Computed values

rhombohedral LiAgPbMnCl$_{6}$ [R3, rhombohedral]
functional: HSE
formation energy: -1.35 eV/atom

MgSnZn2O4 [Cm], Ga substituting for Zn (site 2 of 2), 1 in 8
functional: HSE
calculated widest gap near the Fermi level: 1.549 eV
calculated gap between filled and empty levels: 0.000 eV

Cs2AgCl7 [I4/mmm], (010) surface, 3.8 Å film
functional: GGA-PBEsol
electron affinity: 5.85 eV

tetragonal V$_{2}$Ir$_{3}$Zn [P4/mmm, tetragonal], substitutional copper on the zinc site ($\mathrm{Cu_{Zn}}$), 1 in 4
functional: r²SCAN
substitution energy: 0.75 eV

L12 TaRh$_{3}$, substitutional zirconium on the tantalum site (ZrTa), 1 in 8
functional: GGA-PBEsol
density of states within about 0.4 eV of the Fermi level: 0.637 states/eV per atom

orthorhombic Mg$_{4}$Sn$_{3}$ [Immm, orthorhombic]
functional: GGA-PBEsol
lowest optical phonon at the zone centre (negative if imaginary): 40.09 cm⁻¹

YScRuAg [P4mm], (110) surface, 9.3 Å film
functional: optB88-vdW
work function: 3.23 eV

trigonal HfTi$_{2}$MoN$_{4}$ [P$\bar{3}$m1, trigonal], (11$\bar{2}$0) surface, 7.3 Å film
functional: PET-OMAD-S (machine-learned potential)
surface energy: 2.28 J/m2

Mg3Sn5O8 [Cmm2], sheet, 1 layer
functional: HSE06+D3
cleavage energy: 0.26 J/m2

Hf2IrSi2 [Immm], (100) surface, 7.5 Å film
functional: PET-MAD-S 1.6 (machine-learned potential)
surface energy: 2.61 J/m2

trigonal ThNiAl [P31m, trigonal], substitutional lead on the aluminum site (PbAl), 1 in 9
functional: r²SCAN-L
remark: doubtful: it includes the strain energy of another functional's geometry
substitution energy: 0.84 eV

cubic HfZrMoRh [F$\bar{4}$3m, cubic], substitutional nickel on the rhodium site (NiRh), 1 in 8
functional: HSE
density of states within about 0.4 eV of the Fermi level: 0.505 states/eV per atom

tetragonal Ta$_{4}$FeCo [I422, tetragonal], (1 0 0) surface, 6.0 Å film
functional: GGA-PBEsol
surface energy: 3.19 J/m2

rhombohedral tin monoarsenide (SnAs) [R3m, rhombohedral], two-dimensional crystal, 1 layer
functional: r²SCAN+D3(BJ)
formation energy: 0.01 eV/atom

ScNbP [Pnma]
functional: PET-OMAD-S (machine-learned potential)
volume: 16.6 Å³/atom

monoclinic Cu$_{2}$Al$_{2}$STe$_{3}$ [C2, monoclinic]
functional: GGA-PBEsol
remark: doubtful
static dielectric constant: 11.4

orthorhombic Cd$_{3}$ZnSn$_{2}$O$_{8}$ [Imm2, orthorhombic], neutral zinc antisite on the cadmium site (ZnCd) (6-fold site), 28-atom cell, from the pure elements
functional: HSE
remark: doubtful: it includes the strain energy of another functional's geometry
formation energy: -0.88 eV

monoclinic Ta$_{2}$Nb$_{4}$As$_{3}$P$_{3}$ [Cm, monoclinic]
functional: HISS
density of states within about 0.4 eV of the Fermi level: 0.150 states/eV per atom

Co4Cu [I4/m], (110) surface, 11.7 Å film
functional: HSE
remark: doubtful: the cells may be in different spin or electronic states, so their differences needn't come from the stated change
density of states within about 0.2 eV of the Fermi level: 0.227 states/eV per atom
spin polarisation near the Fermi level: 12.65 %
largest spin moment on one atom: 2.294 μB

tetragonal LaPdGeP [P4/nmm, tetragonal], (1 0 0) surface, 8.3 Å film
functional: vdW-DF-cx
work function: 3.58 eV

hexagonal PtNi$_{2}$Cu$_{3}$ [P$\bar{6}$m2, hexagonal], (11$\bar{2}$0) surface, 6.4 Å film
functional: GGA-PBEsol
surface energy: 2.14 J/m2

half-Heusler TaCoSn, substitutional lead on the tin site (PbSn), 1 in 8
functional: DFT-LDA
substitution energy: 1.16 eV

Bi$_{2}$S$_{2}$Se, substitutional iodine on the selenium site (ISe) in a sheet, 1 in 7
functional: rMS-RPBEl
remark: doubtful: it includes the strain energy of another functional's geometry
substitution energy: 1.09 eV

tetragonal LaNiAs$_{2}$ [P4/nmm, tetragonal], (1 0 0) surface, 5.9 Å film
functional: BLYP
density of states within about 0.2 eV of the Fermi level: 0.852 states/eV per atom

TaNb3C4 [Pm-3m]
functional: optB88-vdW
density of states within about 0.4 eV of the Fermi level: 0.366 states/eV per atom

hexagonal TaNiGa [P$\bar{6}$2m, hexagonal], (10$\bar{1}$0) surface, 21.7 Å film
functional: GGA-PBEsol
density of states within about 0.2 eV of the Fermi level: 0.643 states/eV per atom

tetragonal Mg$_{3}$ScPt$_{12}$ [P4/mmm, tetragonal], neutral magnesium antisite on the platinum site (MgPt) (site 3 of 5), 32-atom cell, from the pure elements
functional: r²SCAN
formation energy: -0.70 eV

orthorhombic Ag$_{3}$GaAl$_{2}$ [Pmmn, orthorhombic], (0 1 0) surface, 17.5 Å film
functional: DFT-LDA
remark: doubtful: it includes the strain energy of another functional's geometry
surface energy: 1.13 J/m2

monoclinic Li$_{3}$SbNi$_{2}$O$_{6}$ [C2/m, monoclinic], (0 1 0) surface, 4.5 Å film
functional: r²SCAN+rVV10
electron affinity: 4.03 eV

orthorhombic PdNiGeSi [Pmn2$_{1}$, orthorhombic], (1 0 0) surface, 8.3 Å film
functional: r²SCAN
mean distance to the nearest neighbour: 2.330 Å
distance between the film's outermost nuclei: 6.834 Å
shortest distance between two atoms: 2.203 Å

monoclinic RuAsSe [P2$_{1}$, monoclinic], (1 0 0) surface, 11.2 Å film
functional: r²SCAN
mean distance to the nearest neighbour: 2.401 Å
distance between the film's outermost nuclei: 9.511 Å
shortest distance between two atoms: 2.332 Å

In$_{3}$GaSe$_{3}$S, substitutional lead on the gallium site (PbGa) in a sheet, 1 in 4
functional: HSE
remark: doubtful: it includes the strain energy of another functional's geometry
substitution energy: 1.59 eV